tetragonal SrTiO3 in I4/mcm, Ru on Ti's site, net spin 2 μB at charge +2 and 3 μB at charge +1 by DFT (r2SCAN) (remark: depends on the cell's size; may include a distortion of the host itself; from an extrapolated curve; such values missed their lab check) => relaxation energy (charge +2, from the geometry of charge +1) 0.63 eV, Huang Rhys factor (charge +2, from the geometry of charge +1) 12
bixbyite indium oxide, Tc substituting for In, indium site having 6 oxygen neighbours, mean distance 2.19 Å, excess of spin-up over spin-down worth 2 μB at charge +2 and 3 μB at charge +1, charge +1 relaxed to a metastable form by DD-r²SCAN (remark: such values missed their lab check) => relaxation energy (charge +2, from the geometry of charge +1) 1.12 eV, Huang Rhys factor (charge +2, from the geometry of charge +1) 26, effective phonon energy (charge +2, along the +2/+1 configuration coordinate) 40 meV, relaxation energy (charge +1, from the geometry of charge +2) 1.28 eV, Huang Rhys factor (charge +1, from the geometry of charge +2) 30, effective phonon energy (charge +1, along the +2/+1 configuration coordinate) 39 meV
cubic Y2O3 in Ia-3, interstitial O, net spin 0 μB at charge +2 and 1 μB at charge +1 by DD-r²SCAN (remark: from an extrapolated curve; such values missed their lab check) => relaxation energy (charge +2, from the geometry of charge +1) 2.29 eV
monoclinic HfO2 in P21/c, In on Hf's site next to Nb on Hf's site, net spin 1 μB at charge -1 and 2 μB at charge -2, in a metastable form at charge -1 by DD-r²SCAN (remark: the pair isn't bound at some charges; such values missed their lab check) => relaxation energy (charge -1, from the geometry of charge -2) 0.96 eV, Huang Rhys factor (charge -1, from the geometry of charge -2) 16, effective phonon energy (charge -1, along the -1/-2 configuration coordinate) 53 meV, relaxation energy (charge -2, from the geometry of charge -1) 0.94 eV, Huang Rhys factor (charge -2, from the geometry of charge -1) 16, effective phonon energy (charge -2, along the -1/-2 configuration coordinate) 51 meV